{"formula": "OH-terminated a-InGaZnO4, reconstructed, then dosed with HCl at 1.7 nm⁻²", "case": "recoil ejection of Cl from the surface, 1.16 nm² slab at 0 K, outermost Cl with 1 bond to substrate Ga, launched at 5.369 eV along the outward normal, single run", "xc": "r2SCAN molecular dynamics", "remark": "a learned potential made the glass", "magnetization integrated over the atomic spheres of the Cl at 10.3 fs [μ_B]": 0.00, "magnetization integrated over the atomic spheres of the Cl at 20.8 fs [μ_B]": 0.00, "magnetization integrated over the atomic spheres of the Cl at 32.8 fs [μ_B]": 0.00, "magnetization integrated over the atomic spheres of the Cl at 47.8 fs [μ_B]": 0.00, "magnetization integrated over the atomic spheres of the Cl at 65.8 fs [μ_B]": 0.35, "magnetization integrated over the atomic spheres of the Cl at 86.8 fs [μ_B]": 0.42}